Calculated properties

## scandium thorium telluride (ScThTe2) (P63/mmc, no. 194)
r²SCAN results
volume: 28.8 Å³/atom

## LuHTe (P-6m2, no. 187)
r²SCAN+rVV10 results
volume: 18.1 Å³/atom